DFT results

PBEsol+DMFT predicts that TiP-type MoC (external pressure of 4 GPa) has a largest long-lived d-shell local moment in the paramagnetic state of 0.126 Bohr magnetons, a maximum equal-time d-shell moment of 1.724 Bohr magnetons and a quasiparticle mass renormalization of 1.090.